First-principles data

HfTiVN3 in P3m1 / PET-OMAD-S (machine-learned potential) / average volume per atom: 9.7 Å³/atom